DFT results

At the r2SCAN meta-GGA level, MgPd3B (P4/mbm) shows a ħω_p (intraband, unscreened) of 4.13 eV, an energy of the lowest-lying plasmon of 14.63 eV, a quasi-static Q_LSPR (−ε1/ε2) at 633 nm of 0.29, a solar-weighted absorptance of an optically thick sample of 43 %, a T_vis of a 10 nm film of 25 % and an energy width ΔE of the hyperbolic window of 0.00 eV.